{"compound": "amorphous Si3N4 with 4.3 F and 4.3 NH per nm²", "system": "reaction Ru(EtCp)2 → Ru(EtCp)* + EtCp* (opening one of the surface's Si-N bonds; Ru(EtCp)2 = bis(ethylcyclopentadienyl)ruthenium), 1.16 nm² cell, gas at 10 Pa", "method": "transition-state theory on rev-vdW-DF2//r²SCAN+rVV10", "remark": "this method missed its lab check on sticking probabilities; crowded by its periodic images; its edge-sharing tetrahedra may be unusually reactive; one patch of a glass that a learned potential made; the product can fall back, so it assumes a further step that takes 1 s; the slab has a lower form; with estimated vibrations", "log10 of the net rate per site in s⁻¹ at 150 °C, ignoring competing reactions": -34.5, "log10 of the net rate per site in s⁻¹ at 250 °C, ignoring competing reactions": -30.5, "log10 of the net rate per site in s⁻¹ at 350 °C, ignoring competing reactions": -27.8, "log10 of the net rate per site in s⁻¹ at 450 °C, ignoring competing reactions": -25.8}
{"compound": "amorphous Al2O3 surface with an OH density of 7.2 nm⁻²", "system": "reaction O-H* + MoF6 → O-MoF5* + HF at a full inhibitor layer of ethanol (bound by EtOH + OH* → C2H5O* + H2O; 5.4 per nm²), less one molecule per cell,, 1.11 nm² cell, gas at 10 Pa", "method": "transition-state theory on optB88-vdW//r²SCAN+rVV10", "remark": "not checked against measurements; one patch of a glass that a learned potential made; the slab has a lower form; with estimated vibrations", "log10 of the net rate per site in s⁻¹ at 250 °C, ignoring competing reactions": -5.2, "log10 of the net rate per site in s⁻¹ at 400 °C, ignoring competing reactions": -4.3, "log10 of the net rate per site in s⁻¹ at 550 °C, ignoring competing reactions": -3.6}
{"compound": "bare cubic TaN(100), distorted", "system": "reaction MoO2Cl2 → MoO2Cl* + Cl* at a full inhibitor layer of pyridine (bound by pyridine → C5H4N* + ½ H2; 5.2 per nm²), less one molecule per cell,, 1.54 nm² cell, gas at 10 Pa", "method": "transition-state theory on r²SCAN+rVV10", "remark": "not checked against measurements; a lower path may exist; from a constrained structure, not a true saddle; the ideal slab's distortion is peculiar to this cell; the product can fall back, so it assumes a further step that takes 1 s; the top may be a constrained point on the way into the layer; with estimated vibrations", "log10 of the net rate per site in s⁻¹ at 250 °C, ignoring competing reactions": -10.0, "log10 of the net rate per site in s⁻¹ at 400 °C, ignoring competing reactions": -4.3, "log10 of the net rate per site in s⁻¹ at 550 °C, ignoring competing reactions": -1.5}
{"compound": "clean copper (111) surface", "system": "reaction Ru(PhEt)(Et-chd) → C16H21Ru* + H* (by C-H scission; Ru(PhEt)(Et-chd) = (1-ethyl-1,4-cyclohexadiene)(ethylbenzene)ruthenium), 1.48 nm² cell, gas at 10 Pa", "method": "transition-state theory on optB88-vdW//r²SCAN+rVV10", "remark": "r2SCAN+rVV10 missed its lab check on sticking probabilities; a lower path may exist; assumes that the H is carried off; with estimated vibrations", "log10 of the net rate per site in s⁻¹ at 150 °C, ignoring competing reactions": -3.7, "log10 of the net rate per site in s⁻¹ at 250 °C, ignoring competing reactions": -3.2, "log10 of the net rate per site in s⁻¹ at 350 °C, ignoring competing reactions": -2.9, "log10 of the net rate per site in s⁻¹ at 450 °C, ignoring competing reactions": -2.6}
{"compound": "pristine TiN(100)", "system": "reaction [C5HF6O2]* + Mo(CO)6 → [C5HF6O2]Mo(CO)5* + CO at a full inhibitor layer of hexafluoroacetylacetone (enol) (bound by Hhfac → C5HO2F6* + ½ H2; 2.8 per nm²), 1.78 nm² cell, gas at 10 Pa", "method": "transition-state theory on r²SCAN+rVV10", "remark": "not checked against measurements; from a constrained structure, not a true saddle; its electronic state is in doubt; the final products' energy is unknown; with estimated vibrations", "log10 of the net rate per site in s⁻¹ at 150 °C, ignoring competing reactions": -51.1, "log10 of the net rate per site in s⁻¹ at 250 °C, ignoring competing reactions": -41.7, "log10 of the net rate per site in s⁻¹ at 350 °C, ignoring competing reactions": -35.3}
{"compound": "amorphous SiO2 surface with an OH density of 4.1 nm⁻²", "system": "reaction O-H* + CCTBA → O-Co2(CO)6(C6H10·H)* (CCTBA = dicobalt hexacarbonyl tert-butylacetylene) at a full inhibitor layer of (dimethylamino)trimethylsilane (bound by SiMe3(NMe2) + H* → SiC3H9* + C2H7N; 2.8 per nm²), less one molecule per cell,, 1.45 nm² cell, gas at 10 Pa", "method": "transition-state theory on rev-vdW-DF2//r²SCAN+rVV10", "remark": "not checked against measurements; no saddle was found; one patch of a glass that a learned potential made; the product can fall back, so it assumes a further step that takes 1 s; the products lie above the transition state; the slab has a lower form; with estimated vibrations", "log10 of the net rate per site in s⁻¹ at 150 °C, ignoring competing reactions": -31.6, "log10 of the net rate per site in s⁻¹ at 250 °C, ignoring competing reactions": -28.7, "log10 of the net rate per site in s⁻¹ at 350 °C, ignoring competing reactions": -26.7}
{"compound": "amorphous HfO2 with 6.7 OH per nm²", "system": "reaction O-H* + B2H6 → O-B2H5* + H2, 1.19 nm² cell, gas at 10 Pa", "method": "transition-state theory on ωB97M-V//r²SCAN+rVV10", "remark": "r2SCAN+rVV10 missed its lab check on sticking probabilities; a lower path may exist; one patch of a glass that a learned potential made; other bonds change too", "log10 of the net rate per site in s⁻¹ at 150 °C, ignoring competing reactions": -5.0, "log10 of the net rate per site in s⁻¹ at 250 °C, ignoring competing reactions": -4.1, "log10 of the net rate per site in s⁻¹ at 350 °C, ignoring competing reactions": -3.4, "log10 of the net rate per site in s⁻¹ at 450 °C, ignoring competing reactions": -2.9}
{"compound": "clean ruthenium (0001) surface", "system": "reaction Ru(acac)2(CO)2 → Ru(acac)2(CO)* + CO* (Ru(acac)2(CO)2 = bis(acetylacetonato)dicarbonylruthenium) at a full inhibitor layer of acetic acid (bound by AcOH → C2H3O2* + ½ H2; 7.6 per nm²), 1.57 nm² cell, gas at 10 Pa", "method": "transition-state theory on rev-vdW-DF2//r²SCAN+rVV10", "remark": "not checked against measurements; from a constrained structure, not a true saddle; its electronic state is in doubt; the final products' energy is unknown; the inhibitors move aside, over an unknown barrier; with estimated vibrations", "log10 of the net rate per site in s⁻¹ at 150 °C, ignoring competing reactions": -72.4, "log10 of the net rate per site in s⁻¹ at 250 °C, ignoring competing reactions": -59.3, "log10 of the net rate per site in s⁻¹ at 350 °C, ignoring competing reactions": -50.3}
{"compound": "Mo(110)-(2×1)-O (0.5 ML, threefold hollow sites)", "system": "reaction [C2H6N]* + Ru(EtCp)2 → EtCp* + [C2H6N]Ru(EtCp) (Ru(EtCp)2 = bis(ethylcyclopentadienyl)ruthenium) at a full inhibitor layer of (dimethylamino)trimethylsilane (bound by SiMe3(NMe2) → SiC3H9* + C2H6N*; 1.1 per nm²), 1.82 nm² cell, gas at 10 Pa", "method": "transition-state theory on rev-vdW-DF2//r²SCAN+rVV10", "remark": "not checked against measurements; a structure isn't fully relaxed; from a constrained structure, not a true saddle; the products lie above the transition state; with estimated vibrations", "log10 of the net rate per site in s⁻¹ at 150 °C, ignoring competing reactions": -32.7, "log10 of the net rate per site in s⁻¹ at 250 °C, ignoring competing reactions": -25.8, "log10 of the net rate per site in s⁻¹ at 350 °C, ignoring competing reactions": -21.3}
{"compound": "Ge(100)-p(2×2) (bare surface, buckled dimers)", "system": "reaction PH2(tBu) → PH2* + tBu* (PH2(tBu) = (tert-butyl)phosphine), 1.28 nm² cell, gas at 10 Pa", "method": "transition-state theory on optB88-vdW//r²SCAN+rVV10", "remark": "r2SCAN+rVV10 missed its lab check on sticking probabilities; a higher saddle may lie on the way; a lower path may exist; a structure isn't fully relaxed; an approximate top, which may be no true saddle; the product may have a lower form; with estimated vibrations", "log10 of the net rate per site in s⁻¹ at 150 °C, ignoring competing reactions": -9.1, "log10 of the net rate per site in s⁻¹ at 250 °C, ignoring competing reactions": -5.9, "log10 of the net rate per site in s⁻¹ at 350 °C, ignoring competing reactions": -4.9, "log10 of the net rate per site in s⁻¹ at 450 °C, ignoring competing reactions": -4.3}
{"compound": "w-CoO(0001) with a bridging OH density of 5.7 × 10¹⁴ cm⁻² (Co native oxide model)", "system": "reaction Ru(tmm)(CO)3 → C7H5O3Ru* + H* (by C-H scission; Ru(tmm)(CO)3 = tricarbonyl(trimethylenemethane)ruthenium) at a full inhibitor layer of ethanol (bound by EtOH + OH* → C2H5O* + H2O; 5.7 per nm²), 1.40 nm² cell, gas at 10 Pa", "method": "transition-state theory on optB88-vdW//r²SCAN+rVV10", "remark": "not checked against measurements; an unconfirmed saddle; the inhibitors move aside, over an unknown barrier; the product can fall back, so it assumes a further step that takes 1 s; this method nearly closes the oxide's gap; with estimated vibrations", "log10 of the net rate per site in s⁻¹ at 150 °C, ignoring competing reactions": -42.6, "log10 of the net rate per site in s⁻¹ at 250 °C, ignoring competing reactions": -37.1, "log10 of the net rate per site in s⁻¹ at 350 °C, ignoring competing reactions": -33.3}
{"compound": "amorphous MoO3 with 4.1 OH per nm² (a model of molybdenum's native oxide), carrying the product of Ru(chd)(CO)3 → Ru(chd)(CO)2* + CO", "system": "reaction Ru(chd)(CO)2* + H2 → RuH(chd)(CO)2* + H* (with that H on an atom that held the fragment), 1.46 nm² cell, gas at 10 Pa", "method": "transition-state theory on optB88-vdW//r²SCAN+rVV10", "remark": "not checked against measurements; a spin crossing wasn't calculated; one patch of a glass that a learned potential made; the precursor's own reaction is doubtful; the product can fall back, so it assumes a further step that takes 1 s", "log10 of the net rate per site in s⁻¹ at 150 °C, ignoring competing reactions": -7.3, "log10 of the net rate per site in s⁻¹ at 250 °C, ignoring competing reactions": -7.3, "log10 of the net rate per site in s⁻¹ at 350 °C, ignoring competing reactions": -7.7, "log10 of the net rate per site in s⁻¹ at 450 °C, ignoring competing reactions": -8.0}
{"compound": "Si(110), with one H on each top Si atom", "system": "reaction Ge2H6 → GeH2(GeH3)* + H* (opening one of the surface's Si-Si bonds), 1.25 nm² cell, gas at 10 Pa", "method": "transition-state theory on r²SCAN+rVV10", "remark": "this method missed its lab check on sticking probabilities; a higher saddle may lie on the way; other bonds change too; the product can fall back, so it assumes a further step that takes 1 s", "log10 of the net rate per site in s⁻¹ at 150 °C, ignoring competing reactions": -25.2, "log10 of the net rate per site in s⁻¹ at 250 °C, ignoring competing reactions": -20.3, "log10 of the net rate per site in s⁻¹ at 350 °C, ignoring competing reactions": -18.2, "log10 of the net rate per site in s⁻¹ at 450 °C, ignoring competing reactions": -17.3}
{"compound": "clean tungsten (110) surface", "system": "reaction Hf(OiPr)4 → Hf(OiPr)3* + OiPr* (Hf(OiPr)4 = tetraisopropoxohafnium) at a full inhibitor layer of butanethiol (bound by BuSH → C4H9S* + ½ H2; 6.1 per nm²), less one molecule per cell,, 1.48 nm² cell, gas at 10 Pa", "method": "transition-state theory on optB88-vdW//r²SCAN+rVV10", "remark": "not checked against measurements; from a constrained structure, not a true saddle; the final products' energy is unknown; the reference layer relaxed to a lower form; with estimated vibrations", "log10 of the net rate per site in s⁻¹ at 150 °C, ignoring competing reactions": -60.4, "log10 of the net rate per site in s⁻¹ at 250 °C, ignoring competing reactions": -49.9, "log10 of the net rate per site in s⁻¹ at 350 °C, ignoring competing reactions": -42.8}
{"compound": "hydroxylated monoclinic ZrO2(-111), with 4.5 bridging OH per nm², carrying the product of O-H* + Ru(cymene)(chd) → O-Ru(cymene)(chd·H)*", "system": "reaction Ru(cymene)(chd·H)* + H2 → RuH(cymene)(chd·H)* + H* (with that H on an atom that held the fragment), 1.33 nm² cell, gas at 10 Pa", "method": "transition-state theory on r²SCAN+rVV10", "remark": "not checked against measurements; a lower path may exist; the product can fall back, so it assumes a further step that takes 1 s; with estimated vibrations", "log10 of the net rate per site in s⁻¹ at 150 °C, ignoring competing reactions": -9.5, "log10 of the net rate per site in s⁻¹ at 250 °C, ignoring competing reactions": -9.8, "log10 of the net rate per site in s⁻¹ at 350 °C, ignoring competing reactions": -9.9, "log10 of the net rate per site in s⁻¹ at 450 °C, ignoring competing reactions": -10.0}
{"compound": "Si0.5Ge0.5(100), with OH on each dimer's Si and H on its Ge, on alternate sides of the row", "system": "reaction Ge-H* + MoCl5 → Ge-MoCl4* + HCl at a full inhibitor layer of (dimethylamino)trimethylsilane (bound by SiMe3(NMe2) + H* → SiC3H9* + C2H7N; 3.3 per nm²), less one molecule per cell,, 1.22 nm² cell, gas at 10 Pa", "method": "transition-state theory on rev-vdW-DF2//r²SCAN+rVV10", "remark": "not checked against measurements; an electron may have moved between the precursor and the surface; from a constrained structure, not a true saddle; one random arrangement of the alloy; with estimated vibrations", "log10 of the net rate per site in s⁻¹ at 250 °C, ignoring competing reactions": -8.6, "log10 of the net rate per site in s⁻¹ at 400 °C, ignoring competing reactions": -6.7, "log10 of the net rate per site in s⁻¹ at 550 °C, ignoring competing reactions": -5.5}
{"compound": "clean cobalt (0001) surface", "system": "reaction [C3H9O3Si]* + HfCl4 → Cl* + [C3H9O3Si]HfCl3* at a full inhibitor layer of trimethoxy(propyl)silane (bound by Si(nPr)(OMe)3 → SiC6H15O3* + ½ H2; 1.4 per nm²), less one molecule per cell,, 1.47 nm² cell, gas at 10 Pa", "method": "transition-state theory on rev-vdW-DF2//r²SCAN+rVV10", "remark": "not checked against measurements; a higher saddle may lie on the way; from a constrained structure, not a true saddle; with estimated vibrations", "log10 of the net rate per site in s⁻¹ at 150 °C, ignoring competing reactions": 4.1, "log10 of the net rate per site in s⁻¹ at 250 °C, ignoring competing reactions": 3.9, "log10 of the net rate per site in s⁻¹ at 350 °C, ignoring competing reactions": 3.6}
{"compound": "(0001) facet of hexagonal La2O3 bearing 10.0 hydroxyl (OH) groups per square nanometer", "system": "reaction Ru(tmm)(CO)3 → Ru(tmm)(CO)2* + CO (Ru(tmm)(CO)3 = tricarbonyl(trimethylenemethane)ruthenium) at a full inhibitor layer of butanethiol (bound by BuSH + OH* → C4H9S* + H2O; 5.8 per nm²), less one molecule per cell,, 1.20 nm² cell, gas at 10 Pa", "method": "transition-state theory on optB88-vdW//r²SCAN+rVV10", "remark": "not checked against measurements; from a constrained structure, not a true saddle; the final products' energy is unknown; the slab has a lower form; the surface has many forms, and lower ones may exist; with estimated vibrations", "log10 of the net rate per site in s⁻¹ at 150 °C, ignoring competing reactions": -38.2, "log10 of the net rate per site in s⁻¹ at 250 °C, ignoring competing reactions": -31.2, "log10 of the net rate per site in s⁻¹ at 350 °C, ignoring competing reactions": -26.4}
{"compound": "disordered RuO2 layer on Ru(0001), with 3.8 OH per nm² (a model of ruthenium's native oxide)", "system": "reaction O-H* + RuCp2 → O-Ru(C5H5)* + CpH (RuCp2 = bis(cyclopentadienyl)ruthenium), 1.57 nm² cell, gas at 10 Pa", "method": "transition-state theory on r²SCAN+rVV10", "remark": "this method missed its lab check on sticking probabilities; one patch of a glass that a learned potential made", "log10 of the net rate per site in s⁻¹ at 150 °C, ignoring competing reactions": -5.7, "log10 of the net rate per site in s⁻¹ at 250 °C, ignoring competing reactions": -4.2, "log10 of the net rate per site in s⁻¹ at 350 °C, ignoring competing reactions": -3.4, "log10 of the net rate per site in s⁻¹ at 450 °C, ignoring competing reactions": -2.9}
{"compound": "a-Si2N2O (NH2: 1.7 nm⁻², OH: 3.4 nm⁻², NH: 3.4 nm⁻²)", "system": "reaction N-H* + Hf(NMe2)4 → N-Hf(NMe2)3* + HNMe2 (Hf(NMe2)4 = tetrakis(dimethylamido)hafnium) at a full inhibitor layer of (dimethylamino)trimethylsilane (bound by SiMe3(NMe2) + H* → SiC3H9* + C2H7N; 2.5 per nm²), less one molecule per cell,, 1.18 nm² cell, gas at 10 Pa", "method": "transition-state theory on HSE06-D3(BJ)//r²SCAN+rVV10", "remark": "not checked against measurements; its edge-sharing tetrahedra may be unusually reactive; one patch of a glass that a learned potential made; the slab has a lower form; with estimated vibrations", "log10 of the net rate per site in s⁻¹ at 150 °C, ignoring competing reactions": -17.4, "log10 of the net rate per site in s⁻¹ at 250 °C, ignoring competing reactions": -15.8, "log10 of the net rate per site in s⁻¹ at 350 °C, ignoring competing reactions": -14.8}
{"compound": "hydroxylated rutile SnO2(110), with 4.7 terminal OH and 4.7 bridging OH per nm²", "system": "reaction O-[C3H9Si]* + HfCl4 → O-HfCl3* + [C3H9Si]Cl at a full inhibitor layer of (dimethylamino)trimethylsilane (bound by SiMe3(NMe2) + H* → SiC3H9* + C2H7N; 2.3 per nm²), 1.29 nm² cell, gas at 10 Pa", "method": "transition-state theory on HSE06-D3(BJ)//r²SCAN+rVV10", "remark": "not checked against measurements; from a constrained structure, not a true saddle; sensitive to the slab's thickness; the top may be a constrained point on the way into the layer; with estimated vibrations", "log10 of the net rate per site in s⁻¹ at 150 °C, ignoring competing reactions": -11.2, "log10 of the net rate per site in s⁻¹ at 250 °C, ignoring competing reactions": -9.2, "log10 of the net rate per site in s⁻¹ at 350 °C, ignoring competing reactions": -7.9}
{"compound": "a-TiO2, 4.1 OH·nm⁻², with O-Ru(C5H5)* from ruthenocene (O-H* + RuCp2 → O-Ru(C5H5)* + CpH)", "system": "reaction Ru(C5H5)* + H2 → RuH(C5H5)* + H* (with that H on an atom that held the fragment), 1.46 nm² cell, gas at 10 Pa", "method": "transition-state theory on rev-vdW-DF2//r²SCAN+rVV10", "remark": "not checked against measurements; a lower path may exist; includes a rearrangement of the surface; one patch of a glass that a learned potential made; the path runs on past a lower product; the product can fall back, so it assumes a further step that takes 1 s", "log10 of the net rate per site in s⁻¹ at 150 °C, ignoring competing reactions": -15.4, "log10 of the net rate per site in s⁻¹ at 250 °C, ignoring competing reactions": -14.5, "log10 of the net rate per site in s⁻¹ at 350 °C, ignoring competing reactions": -13.9, "log10 of the net rate per site in s⁻¹ at 450 °C, ignoring competing reactions": -13.5}
{"compound": "AlN(0001) with 0.75 ML NH2 + 0.25 ML NH3 on the surface Al atoms", "system": "reaction N-H* + Si(nPr)(OMe)3 → N-Si(nPr)(OMe)2* + MeOH (Si(nPr)(OMe)3 = trimethoxy(propyl)silane), 1.00 nm² cell, gas at 10 Pa", "method": "transition-state theory on HSE06-D3(BJ)//r²SCAN+rVV10", "remark": "r2SCAN+rVV10 missed its lab check on sticking probabilities; a higher saddle may lie on the way; an unconfirmed saddle; from a constrained structure, not a true saddle; the polar slab has an unscreened field", "log10 of the net rate per site in s⁻¹ at 150 °C, ignoring competing reactions": -21.3, "log10 of the net rate per site in s⁻¹ at 250 °C, ignoring competing reactions": -18.2, "log10 of the net rate per site in s⁻¹ at 350 °C, ignoring competing reactions": -16.1, "log10 of the net rate per site in s⁻¹ at 450 °C, ignoring competing reactions": -14.6}